Computed values

Compound, System, Theory, Remark, Activation energy from the adsorbed state [eV], ΔE_TS with reactants at infinite separation as reference [eV], Reverse activation energy from the adsorbed products [eV], "Overall activation energy, largest rise from any state to a later one, with desorption included [eV]"
a-InGaZnO4 with 6.9 OH/nm², "reaction O-H* + ZnEt2 → O-ZnEt* + C2H6 (first ligand exchange), 1.16 nm² surface cell", RPBE//r2SCAN+rVV10, r2SCAN+rVV10 missed its lab check on barriers; one patch of a glass that a learned potential made, 0.62, 1.08, 1.70, 1.08